Simulation summary

hydroxylated α-cristobalite SiO2(101) with 4.9 single silanols per nm², reaction O-Mn(EtCp)* + HCOOH → O-Mn(O2CH)* + EtCpH (co-reactant's ligand exchange; following O-H* + Mn(EtCp)2 → O-Mn(EtCp)* + EtCpH; the grafted Mn is bonded to one O and one OH of the surface), 1.63 nm² cell | ωB97M-V//r²SCAN+rVV10 (remark: not checked against measurements) | adsorption energy of the reactant before it reacts (negative values mean binding) -0.99 eV | energy change on going from the separated reactants to the separated products -0.36 eV | energy of the adsorbed products relative to the separated reactants, before desorption -1.25 eV | E_des (product) 0.89 eV